Formula, Symmetry, System, Functional, Remark, Surface energy per unit area [J/m2]
tetragonal BaLaFeO₄ (100), "I4mm, No. 107", -, r²SCAN, -, 0.9
UCoSn, P-62m, (11-21) surface, r²SCAN, -, 1.2
Ta4Co2N, Fd-3m, (311) surface, r²SCAN, -, 3.1
rhombohedral Tm₃MgRh₄ (011̄8), "R3̄m, No. 166", -, r²SCAN, -, 1.6
Zr3Si, P42/n, (211) surface, r²SCAN, -, 2.0
orthorhombic NbI₄ (niobium(IV) iodide), "Cmc2₁, No. 36", (103) slab, r2SCAN+rVV10, perhaps lowered by a distortion, 0.3
orthorhombic Zn₂NCl (100), "Pna2₁, No. 33", -, r²SCAN, -, 0.7
monoclinic ScMo₂O₆ (111̄), "P2₁/c, No. 14", -, r²SCAN, -, 0.9
monoclinic Ta₅W₁₁ (101̄), "Pm, No. 6", -, r²SCAN, -, 3.3
monoclinic Fe₈Si (111̄), "C2/m, No. 12", -, r²SCAN, -, 2.5
orthorhombic BiReO₄ (100), "Cmcm, No. 63", -, r²SCAN, -, 1.1
orthorhombic Sc₂Nb₃Ge₃ (100), "Amm2, No. 38", -, r²SCAN, -, 1.8